Q: What does DFT-r2SCAN give for V₂SnSb [Pmma, No. 51] (2:2 superlattice)?
A: The E_f is -0.14 eV per atom.